DFT results

Within PBE, YInB₂N₄ [Cm, no. 8] (P = 10 GPa) is found to have a density ρ of 5.676 g/cm^3, a mean nearest-neighbour distance of 1.665 angstrom, a minimum distance from N to its nearest neighbors of 1.393 angstrom, a maximum first-shell N–neighbour separation r_max of 2.217 angstrom and a relative volume change of -19.88 %. Within PBE, NbTiO4 [Cmmm] is found to have a density ρ of 5.004 g/cm^3, a mean nearest-neighbour distance of 2.001 angstrom, an a of 6.678 angstrom, a cell parameter along the b axis of 6.818 angstrom, a c lattice constant of 2.985 angstrom and an average distance from the Nb site to its 6 nearest neighbors of 2.040 angstrom.